Simulation summary

With AM05, we obtain for Rb2KNaPt2C4 (Cm) a mixing energy relative to RbKPtC2 and RbNaPtC2 in the P3m1 structure of -0.090 meV per atom.